Calculated properties

r2SCAN run on Sr2P4O12·6H2O [#2] finished: electron effective mass at 24° from the normal to the ac plane = 0.51 m₀, electron effective mass at 12° from [01−1] = 0.52 m₀, electron effective mass in a direction tilted 15 degrees from the a axis = 0.53 m₀
HSE06 run on NiH3IO6·6H2O [#7] finished: computed E_g = 4.3 eV